Computed values

formula & symmetry & case & theory & result \\
\hline
Ga$_4$Al$_2$N$_5$As & #156 & - & SevenNet-0 (machine-learned potential) & lowest zone-center optical phonon frequency (negative if imaginary) 45.44 cm-1 \\
AsGa$_3$N$_4$ & #156 & keeping the InGa$_3$N$_4$ lattice & GFN1-xTB (tight binding) & lowest zone-center optical phonon frequency (negative if imaginary) -123.9 cm-1 \\
Pb$_2$GeSiO$_8$ & #47 & - & SevenNet-l3i5 (machine-learned potential) & lowest zone-center optical phonon frequency (negative if imaginary) 22.66 cm-1 \\
InGaO$_3$ & #148 & - & PBE+D3(BJ) & lowest zone-center optical phonon frequency (negative if imaginary) 129.0 cm-1 \\
ScPb2TaO6 & Amm2 & - & SevenNet-0+D3(BJ) (machine-learned potential) & lowest zone-center optical phonon frequency (negative if imaginary) 43.32 cm-1 \\
tetrataenite (NiFe) & - & (001) biaxial strain, ε$_∥$ = -4.5%, ε$_⊥$ = 0 & DFT-PBEsol & lowest zone-center optical phonon frequency (negative if imaginary) 234.1 cm-1 \\
Ge2ZrTiO6 & Fm-3m & - & DFT-PBEsol & lowest zone-center optical phonon frequency (negative if imaginary) -259.0 cm-1; average high-frequency dielectric constant 9.050; polarization-averaged long-wavelength refractive index 3.008; linear birefringence (e-ray index minus o-ray index) 0.000 \\
GaAl7P8 & Pm & +2% uniaxial strain along [010] & DFT (r2SCAN) & lowest zone-center optical phonon frequency (negative if imaginary) 101.5 cm-1; average high-frequency dielectric constant 7.632; polarization-averaged long-wavelength refractive index 2.763 \\